Computed values

crystal & system & method & remark & dissociation energy at 0 K [eV] \\
\hline
anion dissociation (IrBr(CO)2⁻ → Ir(CO)2 + Br⁻, gas phase) & - & ωB97M-V//ωB97X-D3(BJ) & not checked against measurements & 2.04 \\
the gas-phase dissociation SnClBr2⁺ → SnClBr + Br⁺ & - & ωB97M-V//ωB97X-D3(BJ) & not checked against measurements & 4.65 \\
gas-phase dissociation TiF4(NMe3)⁺ (in loosely held pieces) → TiF4⁺ + NMe3 & - & ωB97M-V//ωB97X-D3(BJ) & not checked against measurements & 6.81 \\
gas-phase dissociation TiCl3(NMe2)⁻ → TiCl2(NMe2)⁻ + Cl & - & ωB97M-V//ωB97X-D3(BJ) & not checked against measurements & 5.02 \\
gas-phase dissociation Mo(C4H6)(CO)4⁻ (rearranged) → Mo(C4H6)(CO)3⁻ + CO & ligand: butadiene & ωB97M-V//ωB97X-D3(BJ) & not checked against measurements & 0.39 \\
gas-phase dissociation GeH(OMe)⁻ → Ge(OMe)⁻ + H & - & ωB97M-V//ωB97X-D3(BJ) & not checked against measurements & 2.86 \\
gas-phase dissociation BiMe⁻ → Bi + CH3⁻ & - & ωB97M-V//ωB97X-D3(BJ) & not checked against measurements & 2.84 \\
Si2H5⁺ → SiH3SiH⁺ + H (gas phase) & - & ωB97M-V//ωB97X-D3(BJ) & not checked against measurements & 3.65 \\
the gas-phase dissociation AlMe2(OSiMe3)⁻ → AlMe(OSiMe3)⁻ + CH3 & - & ωB97M-V//ωB97X-D3(BJ) & not checked against measurements; the ion is at best metastable & 2.31 \\
the gas-phase dissociation AlH2(NH3)⁻ (in loosely held pieces) → AlH(NH3) + H⁻ & - & ωB97M-V//ωB97X-D3(BJ) & not checked against measurements & 2.02 \\
gas-phase dissociation IrCp(C2Me2)(CO)⁺ → IrCp(C2Me2) + CO⁺ & C2Me2: 2-butyne & ωB97M-V//ωB97X-D3(BJ) & not checked against measurements & 8.43 \\
gas-phase dissociation MgCp(NCO)⁺ → MgCp + NCO⁺ & - & ωB97M-V//ωB97X-D3(BJ) & not checked against measurements & 7.71 \\
gas-phase dissociation Ti(vinyl)(OMe)3⁻ → Ti(vinyl)(OMe)2 + OCH3⁻ & - & ωB97M-V//ωB97X-D3(BJ) & not checked against measurements & 3.30 \\
gas-phase dissociation Li(Me-amd)⁺ → Li + Me-amd⁺ (rearranged) & Me-amd: N,N'-dimethylacetamidinato & ωB97M-V//ωB97X-D3(BJ) & not checked against measurements & 5.46 \\
removal of one neutral fluorine atom from gaseous SF2Br⁻ to leave SFBr⁻ & - & ωB97M-V//ωB97X-D3(BJ) & not checked against measurements & 3.82 \\
gas-phase dissociation InMe2(nBu)⁻ → InMe2 + nBu⁻ & - & ωB97M-V//ωB97X-D3(BJ) & not checked against measurements & 2.86 \\